Calculated properties

Task: estimate the HSE06 on r2SCAN+rVV10 geometries result for Al in place of Hf paired with a vacancy of O at the 180° domain wall on (100) in polar orthorhombic (Pca21) HfO2 (with the tetragonal pattern reversed and the polar layers in register, charge +1, defect at (0, 0, 0) and (0.25, -0.25, 0.25) of the non-polar parent's cell, 3-fold O site, one defect per 51 Å² of wall, wall moving with oxygen crossing the cation plane) (remark: not checked against measurements; the defect changes its form as the wall passes; a layer can be half reversed, so the wall's places are only nominal; the wall slides freely from some places; uncorrected for its images' field, which can attract the wall).
Answer: highest overall climb for the wall to pass the defect (easier direction) 1.253 eV and highest overall climb for the wall to pass the defect (harder direction) 1.451 eV